We ran GGA-PBEsol on AlPt6Zr (P4/mmm, tetragonal) and found that its ρ(300 K) is 25.7 μΩ cm.
We ran r2SCAN meta-GGA on CoHf2V3 (R-3m, rhombohedral) and found that its ρ(300 K) is 34.1 μΩ cm.